wurtzite AlN (space group P63mc), Mg on Al's site next to Zr on Al's site, charge +1, spin 1/2, about Cs symmetry, nucleus: N with 4 Al at 1.89 Å, 2.9 Å from the atom with the most spin by r2SCAN on HSE06 geometries (remark: in a test radical the isotropic part was over 25% off the all-electron value) => isotropic ¹⁴N hyperfine coupling a 3.53 MHz, axial ¹⁴N hyperfine coupling b (A∥ = a + 2b) 3.48 MHz